hydrogen-passivated silicon (001) 2×1 surface with one buried C atom just under the reaction site, reaction SiCl2(g) + H* → SiHCl2* (insertion in a surface bond) at a surface Si atom, 2.36 nm² simulation cell by transition-state theory on HSE06-D3(BJ)//r2SCAN+rVV10 (remark: not checked against measurements) → log10 k (s⁻¹) for barrier crossing from the adsorbed state, 800 °C 9.7, log10 k (s⁻¹) for barrier crossing from the adsorbed state, 1000 °C 10.1
amorphous TiO2 with 4.1×10¹⁴ OH/cm², reaction O-[C6H11]* + Ru(EtCp)2 → O-Ru(EtCp)* + [C6H11]EtCp (Ru(EtCp)2 = bis(ethylcyclopentadienyl)ruthenium) at a full inhibitor layer of 3-hexyne (bound by hexyne + H* → C6H11*; 2.7 per nm²), 1.46 nm² periodic slab model by r2SCAN+rVV10 (remark: an unconfirmed saddle; one patch of a glass that a learned potential made) → reacting C-C distance at the TS 2.13 Å, transition-state Ru–O distance (reacting atoms) 2.13 Å, transition-state C–O distance (reacting atoms) 1.37 Å, reacting Ru-C distance at the transition state, shortest of 5 2.17 Å, reacting Ru-C distance at the transition state, longest of 5 2.98 Å
Si-Si bond oxidation in an aqueous medium with HO2⁻ as the oxidant (silicon represented by a SiH2(OH)-SiH2F cluster), multistep oxidation in 1 M etchant with 3 extra explicit solvent waters by LC-ωPBE-D3(BJ)/SMD//B3LYP-D4 (remark: this method missed its lab check; the change with temperature is unreliable) → log10 of the Eyring rate constant per bond (s⁻¹) at 80 °C and 1 M etchant 6.3
Si(001)/SiO2 system, Si dangling bond (backed by three Si, a model of the Pb1 centre) with As in place of the Si near the interface, 0.7 Å on the silicon side of interface no. 2 by HSE06 hybrid DFT (remark: one site in one model; shallow levels aren't counted) → equilibrium charge state for any Fermi level position in the Si gap 0.00 e